At the r²SCAN+rVV10 level, a freestanding (001)-oriented HfO<sub>2</sub> thin film 8 cation layers thick, cut from the ferroelectric orthorhombic Pca2_1 phase (polar along c, 2 O removed from each face per 26 Å² cell and 2 F added per O removed, polarity labels refer to the as-cut slab) (remark: not checked against measurements; the film left that phase as it relaxed, and what it became depends on the search) shows a surface excess energy per unit area, averaged over the top and bottom surfaces and referenced to the crystal and free HF and H<sub>2</sub>O at 0 K of -1.430 J/m2, a relative energy (references: monoclinic P21/c bulk, free HF and free H<sub>2</sub>O, 0 K) of -247.5 meV per cation and a vacuum-level shift on going from the negatively to the positively polarised face of 0.00 eV.